Within r2SCAN, of the electrons alone, at long wavelengths, rhombohedral Bi2PbSi2O8 (space group R-3m) is found to have a double refraction of 0.036 and a refraction index of 2.350.

Within r²SCAN, orthorhombic HgCaLi (space group Pnma) is found to have a ρ of 5.50 g cm⁻³, an energy relative to competing phases of 6 meV/atom, an energy of cohesion of 1.80 eV atom⁻¹ and a N(EF) of 0.56 per eV per atom.

Within DD-r2SCANH with spin-orbit coupling, CaZn2P2 (space group P-3m1) is found to have a theoretical E_gap of 1.60 eV.

Within HSE06, rhombohedral GaCdAsS (space group R3m) is found to have a theoretical E_gap of 1.40 eV.

Within PBEsol, cubic Th4C3P (space group Pm-3m) is found to have a volume per atom of 20.4 Å³/atom.

NASICON-type NaTi2As3O12 was studied in r2SCAN with independent particles and HSE06's gap, at 589 nm, where its refractive-index anisotropy Δn at 589 nm (when below the direct energy gap) equals 0.002 and its real part of the refractive index at 589 nm (provided the direct gap exceeds the photon energy) equals 1.88.

HfGeTe4 (space group P-3m1) was studied in r2SCAN+rVV10, where its net spin moment equals 0.00 μB per atom.

Within r²SCAN, tetragonal Hf2SiAs3 (space group P-4m2) is found to have a heat of formation of -0.80 eV atom⁻¹.

Within PBE, rhombohedral BiPd4Mn2Sb (space group R-3m) is found to have a largest local moment of 4.05 Bohr magnetons, a μ_0M_s of 0.72 T, a magnitude of the spin polarisation P at the Fermi energy of 13 % and an energy advantage of parallel spin alignment over the best alternative arrangement of 21 meV per magnetic atom.

orthorhombic VNa3SeS3 (space group Cmc2_1) was studied in r2SCAN+rVV10, where its volume per atom equals 22.1 Å³/atom.

Within HSE06, hexagonal Ba3IrC3N3 (space group P6_3/m) is found to have a theoretical E_gap of 1.14 eV.

Within PBEsol, Na3TmHg2Pb2 (space group P4/mmm) (remark: 4f moments left out) is found to have a net spin moment of 0.00 μB per atom.

cubic GaAgCs2Cl6 (space group Fm-3m) was studied in r2SCAN+rVV10, where its conduction-band density of states effective mass equals 0.29 m0, its lightest principal electron mass equals 0.30 m0, its electron effective mass in the heaviest direction equals 0.30 m0, its CB to CB+1 separation ΔE at the CBM k-point equals 4.54 eV, its hole density-of-states effective mass equals 5.41 m0 and its lowest hole effective mass in any crystal direction equals 0.88 m0.

Within r2SCAN+rVV10, tetragonal WCu2Te4 (space group P-42m) is found to have a ρ of 6.88 g cm⁻³ and an energy of cohesion of 3.85 eV atom⁻¹.

Within HSE06, rhombohedral ThNF (space group R-3m) is found to have an optical dielectric constant of 4.62, a lowest optical phonon frequency at Γ of 100 cm^-1 and an ω_max(Γ) with LO–TO splitting of 649 cm^-1.

Within r²SCAN, chalcopyrite InLiTe2 is found to have a pressure coefficient of the mean refractive index of 17.43 10⁻³ per GPa, a maximum stress-optic coefficient of 39.42 per TPa, a highest AO figure of merit for longitudinal acoustic waves of 26.15 10⁻¹⁵ s³/kg and a Brillouin figure (n⁷p²/ρv)_max of 483.4 10⁻⁹ m² s/kg.

Within an independent-particle absorption spectrum (r2SCAN, shifted to HSE06's gap), orthorhombic Ge2SiC3 (space group Cmc2_1) (gap: HSE06, wavelength: 589, thickness: 500) is found to have a theoretical blueshift of the optical absorption onset from the electronic band gap of 1.40 eV, a polarization anisotropy of the absorption onset of 0.35 eV, an α at λ = 589 nm of 0.00 per μm, a photovoltaic efficiency limit for an absorber thickness of 500 nm of 0.1 %, a refractive index at 589 nm of 2.71 and a double refraction for 589 nm light of 0.048.

tetragonal K3O3N (space group P-42_1m) was studied in r2SCAN+rVV10, where its ρ equals 2.30 g cm⁻³, its energy relative to competing phases equals 48 meV/atom and its energy of cohesion equals 3.41 eV atom⁻¹.

Within PBEsol, cubic Pd6Y2B (space group Fm-3m) (wavelength: 633, thickness: 10) is found to have a smallest principal value of ħω_p of 1.97 eV, a spectral reflectance at 633 nm of 52 %, a localised surface plasmon Q factor (−ε1/ε2) for 633 nm light of 0.00, a L* value of 76, a CIELAB a* of 4 and a color coordinate b* of -6.

cubic LuLiC (space group F-43m) was studied in r2SCAN+D4, where its net spin moment equals 0.00 μB per atom.

Within r2SCAN+rVV10, orthorhombic KTe3 (space group Amm2) is found to have a ρ of 5.04 g cm⁻³, an energy of cohesion of 2.54 eV atom⁻¹ and a N(EF) of 0.268 per eV per atom.

Within r2SCAN+rVV10, cubic MnCs2Cl6 (space group Fm-3m) is found to have a largest local moment of 2.91 Bohr magnetons, a μ_0M_s of 0.00 T and an energy advantage of parallel spin alignment over the best alternative arrangement of -2 meV per magnetic atom.

cubic AlPtSi (space group F-43m) was studied in r²SCAN, where its smallest principal value of ħω_p equals 7.26 eV, its fraction of incident solar radiation absorbed by a flat surface equals 31 %, its localised surface plasmon Q factor (−ε1/ε2) for 633 nm light equals 2.46, its spectral reflectance at 633 nm equals 77 % and its daylight transmittance at a film thickness of 10 nm equals 75 %.

Within r²SCAN, tetragonal AlIrOsB2 (space group P4/nmm) is found to have a volume per atom of 11.0 Å³/atom.

hexagonal VTiB4 (space group P6/mmm) was studied in PBEsol, where its room-temperature resistivity equals 7.4 μΩ·cm.

Within r²SCAN, rhombohedral Ag2GeMoO6 (space group R3) is found to have a theoretical E_gap of 1.11 eV.

Within r2SCANh, orthorhombic AgMoO6As (space group Pca2_1) is found to have a theoretical Eg^dir of 2.62 eV and a ρ of 5.04 g cm⁻³.

Within HSE06, monoclinic HgBi2Se2Cl4 (space group P2_1/c) is found to have a theoretical Eg^dir of 3.10 eV.

Li3Sc(BO3)2 (space group P1) was studied in r2SCAN, of the electrons alone, at long wavelengths, where its refraction index equals 1.734 and its double refraction equals 0.079.

pyrochlore Zr2Nd2O7 was studied in r²SCAN (remark: 4f moments left out), where its net spin moment equals 0.00 μB per atom.

Within PBEsol, ThCr2Si2-type Ru2BaAs2 (space group I4/mmm) is found to have a ρ(300 K) for 8 nm × 8 nm wire of 53.5 μΩ·cm.

Within r2SCAN with independent particles and optB86b-vdW's gap, α-SnO is found to have an ion-clamped dielectric constant within the independent-particle approximation (IPA) of 7.80 and a polarization anisotropy of the absorption onset of 0.10 eV.